Computed values

AgGa₂Pt₃ (#123)
functional: PET-OMAD-S (machine-learned potential)
arithmetic mean of the Voigt and Reuss shear moduli: 45.50 GPa
isotropic Young's modulus in the Voigt–Reuss–Hill (VRH) scheme: 125.8 GPa
elastic stiffness constant C11: 251.3 GPa
elastic stiffness constant C12: 139.2 GPa
elastic stiffness constant C13: 154.0 GPa
elastic stiffness constant C33: 212.3 GPa